Simulation summary

Ba2Cu2F7 (space group P-1, No. 2) by r2SCAN shifted to the HSE06 gap → efficiency of an ideal solar cell 0.5 μm thick by direct absorption 4.0 %
BO3Pr (space group Pnma, No. 62), interstitial boron (B_i) by r2SCAN with HSE06 band edges (remark: further charges may be stable; 4f levels left out) → transition level above valence band (+3/+1) 3.69 eV, transition level below conduction band (+3/+1) 2.66 eV